Simulation summary

Task: estimate the DFT-r2SCAN result for Ca2NiIr3 in R-3m, no. 166.
Answer: Re(ε) at 633 nm -16 and imaginary dielectric function ε2(633 nm) 28